Simulation summary

HSE06 predicts that cubic Cr2Co [Fd-3m] (under biaxial strain of -0.5% in the (111) plane) has a ΔE vs. the undeformed cell of 0.941 meV/atom and a half-trace of the in-plane stress tensor (compression negative) of -2.683 GPa.
PET-MAD-S 1.6+D3(BJ) (machine-learned potential) predicts that monoclinic InGaAl4P2As4 [Cm] (under biaxial strain of +1% in the (100) plane) has a ΔE vs. the undeformed cell of 2.178 meV/atom and a half-trace of the in-plane stress tensor (compression negative) of 1.522 GPa.
GFN1-xTB (tight binding) gives In2Al2NP3 [Pmm2] (-1.5% uniaxial strain along [010]) a ΔE vs. the undeformed cell of 1.306 meV/atom and a uniaxial stress (tension positive) of -1.295 GPa.
GFN1-xTB (tight binding) predicts that rhombohedral WSSe [R3m] ((0001) biaxial strain, ε_∥ = +1.5%, ε_⊥ = 0) (remark: doubtful: it relaxed to a cell whose proportions differ from the given one's by over 8%) has a ΔE vs. the undeformed cell of 5.498 meV/atom and a half-trace of the in-plane stress tensor (compression negative) of 3.252 GPa.
GFN1-xTB (tight binding) gives hexagonal-diamond Ge [P63/mmc] (under uniaxial strain of -1.5% in the [1-100] direction) a ΔE vs. the undeformed cell of 1.467 meV/atom and a uniaxial stress (tension positive) of -1.368 GPa.
PBEsol gives triclinic MgHgSn2As3P [P1] (under biaxial strain of +0.75% in the (001) plane) a ΔE vs. the undeformed cell of 0.600 meV/atom and a half-trace of the in-plane stress tensor (compression negative) of 0.478 GPa.
BLYP gives Ag4TiTe4 [I-42m] (-3% biaxial strain in the (110) plane) a ΔE vs. the undeformed cell of 9.630 meV/atom and a half-trace of the in-plane stress tensor (compression negative) of -1.630 GPa.
LDA predicts that C40 CrSi2 (under biaxial strain of -1% in the (0001) plane) has a ΔE vs. the undeformed cell of 3.502 meV/atom and a half-trace of the in-plane stress tensor (compression negative) of -4.951 GPa.
PBEsol predicts that monoclinic Cs2Cd2SSe2 [C2/m] (under biaxial strain of -1% in the (100) plane) has a ΔE vs. the undeformed cell of 0.814 meV/atom and a half-trace of the in-plane stress tensor (compression negative) of -0.407 GPa.
PBEsol gives orthorhombic CdZnTe2 [Pmm2] ((001) biaxial strain, ε_∥ = +2%, ε_⊥ = 0) a ΔE vs. the undeformed cell of 7.175 meV/atom and a half-trace of the in-plane stress tensor (compression negative) of 1.778 GPa.
r²SCAN predicts that Ruddlesden-Popper K3Zn2F7 (under biaxial strain of +2.4% in the (100) plane) has a ΔE vs. the undeformed cell of 5.833 meV/atom and a half-trace of the in-plane stress tensor (compression negative) of 2.554 GPa.
optB88-vdW gives beta-GaS [P63/mmc] (under uniaxial strain of +2% in the [11-20] direction) a ΔE vs. the undeformed cell of 2.539 meV/atom and a uniaxial stress (tension positive) of 1.766 GPa.
PBEsol gives tetragonal LiBeAs [P4/nmm] (under biaxial strain of -1.5% in the (100) plane) a ΔE vs. the undeformed cell of 3.235 meV/atom and a half-trace of the in-plane stress tensor (compression negative) of -2.368 GPa.
SevenNet-0 (machine-learned potential) gives fluorite-type PtGa2 [Fm-3m] ([001] axis strained by +2%, remaining dimensions unchanged) a ΔE vs. the undeformed cell of 1.957 meV/atom and a uniaxial stress (tension positive) of 1.837 GPa.
PBEsol predicts that Mg2SSe [P-4m2] (+1.5% biaxial strain in the (100) plane) has a ΔE vs. the undeformed cell of 2.804 meV/atom and a half-trace of the in-plane stress tensor (compression negative) of 1.258 GPa.
PBEsol predicts that orthorhombic LaTaO4 ((100) biaxial strain, ε_∥ = +3%, ε_⊥ = 0) has a ΔE vs. the undeformed cell of 18.09 meV/atom and a half-trace of the in-plane stress tensor (compression negative) of 6.577 GPa.
r2SCAN+rVV10 gives rhombohedral Te2Se [R3m] (under biaxial strain of +1.2% in the (0001) plane) a ΔE vs. the undeformed cell of 2.046 meV/atom and a half-trace of the in-plane stress tensor (compression negative) of 0.895 GPa.
PET-MAD-S 1.6+D3(BJ) (machine-learned potential) predicts that Bi2Te2O7 [C2/m] (-1% uniaxial strain along [100]) has a ΔE vs. the undeformed cell of 0.602 meV/atom and a uniaxial stress (tension positive) of -1.180 GPa.
PET-OMAD-S (machine-learned potential) predicts that tetragonal SrCu2O2 [I41/amd] (under biaxial strain of +1.5% in the (001) plane) has a ΔE vs. the undeformed cell of 1.630 meV/atom and a half-trace of the in-plane stress tensor (compression negative) of 1.209 GPa.
r²SCAN gives zircon-type LuPO4 [I41/amd] (+1.5% uniaxial strain along [001]) a ΔE vs. the undeformed cell of 2.526 meV/atom and a uniaxial stress (tension positive) of 4.635 GPa.
r2SCAN+D3(BJ)-ATM gives stannite Cu2ZnSnS4 ([100] axis strained by +2.25%, remaining dimensions unchanged) a ΔE vs. the undeformed cell of 3.200 meV/atom and a uniaxial stress (tension positive) of 2.304 GPa.
GFN1-xTB (tight binding) predicts that tetragonal In5PAs4 [I-4m2] ((001) biaxial strain, ε_∥ = +2.4%, ε_⊥ = 0) has a ΔE vs. the undeformed cell of 11.03 meV/atom and a half-trace of the in-plane stress tensor (compression negative) of 2.512 GPa.
PET-OMat-S (machine-learned potential) gives hexagonal ZrTe [P-6m2] (under biaxial strain of +2.4% in the (10-10) plane) a ΔE vs. the undeformed cell of 17.05 meV/atom and a half-trace of the in-plane stress tensor (compression negative) of 4.619 GPa.
PET-OMat-S (machine-learned potential) gives hexagonal Ba2Zn2SiPb [P-6m2] (+0.75% [1-100]/[11-20] shear strain) a ΔE vs. the undeformed cell of 0.101 meV/atom and a shear component of the stress tensor of 0.152 GPa.
r²SCAN predicts that orthorhombic In4GaSb5 [Imm2] (under biaxial strain of -1.2% in the (001) plane) has a ΔE vs. the undeformed cell of 2.031 meV/atom and a half-trace of the in-plane stress tensor (compression negative) of -0.822 GPa.
r2SCAN+SOC predicts that orthorhombic Ba2Tl2O5 [Ima2] (under biaxial strain of -1.2% in the (001) plane) has a ΔE vs. the undeformed cell of 2.405 meV/atom and a half-trace of the in-plane stress tensor (compression negative) of -1.758 GPa.
PET-MAD-S 1.6 (machine-learned potential) gives B3N2P [Imm2] (-1.5% biaxial strain in the (100) plane) a ΔE vs. the undeformed cell of 7.467 meV/atom and a half-trace of the in-plane stress tensor (compression negative) of -10.67 GPa.
SevenNet-l3i5 (machine-learned potential) predicts that rhombohedral Mg2Co3Ga [R-3m] (under biaxial strain of +1% in the (0001) plane) has a ΔE vs. the undeformed cell of 1.484 meV/atom and a half-trace of the in-plane stress tensor (compression negative) of 1.673 GPa.
PET-OMat-S (machine-learned potential) predicts that ilmenite-type LiNbO3 [R-3] (-0.5% biaxial strain in the (0001) plane) has a ΔE vs. the undeformed cell of 0.521 meV/atom and a half-trace of the in-plane stress tensor (compression negative) of -1.418 GPa.
PET-OMAD-S (machine-learned potential) predicts that rhombohedral SnHfO3 [R3m] ((0001) biaxial strain, ε_∥ = -4.5%, ε_⊥ = 0) has a ΔE vs. the undeformed cell of 71.45 meV/atom and a half-trace of the in-plane stress tensor (compression negative) of -19.90 GPa.
PET-OMat-S+D3(BJ) (machine-learned potential) gives CuPt-ordered InGaP2 [R3m] (under biaxial strain of +2% in the (10-10) plane) a ΔE vs. the undeformed cell of 7.850 meV/atom and a half-trace of the in-plane stress tensor (compression negative) of 2.717 GPa.
r²SCAN gives monoclinic Cu2SiS3 [Cc] (+5.4% [010]/[100] shear strain) a ΔE vs. the undeformed cell of 6.787 meV/atom and a shear component of the stress tensor of 2.297 GPa.